Within PET-MAD-S 1.6 (machine-learned potential), ScZrCu4Ga2 (space group P-6m2, no. 187) (remark: without LO-TO splitting) is found to have a top optical phonon of 241 cm⁻¹.
AgGaP2S6 (space group C2, no. 5) was studied in PET-OMat-S+D3(BJ) (machine-learned potential) (remark: without LO-TO splitting), where its top optical phonon equals 542 cm⁻¹.
Within DFT (PBEsol), Sc6Te3SeS2 (space group C2/m) (remark: without LO-TO splitting) is found to have a top optical phonon of 357 cm⁻¹.
ZrNi2Cu (space group I4/mmm) was studied in MACE-MPA-0 (machine-learned potential) (remark: without LO-TO splitting), where its top optical phonon equals 212 cm⁻¹.